Calculated properties

HSE06 run on Ge monovacancy in the vicinity of the Si₀.₇₅Ge₀.₂₅(001)/SiO₂ interface with Si₀.₇₅Ge₀.₂₅ epitaxially strained to Si, 2.1 Å into Si₀.₇₅Ge₀.₂₅ from interface 1, local environment 1 Ge + 3 Si (remark: one site in one model) finished: net spin polarization N↑ − N↓ in charge state +2 = 0.00 μB, shortest Si-Ge distance across the vacancy in charge state +2 = 2.47 angstrom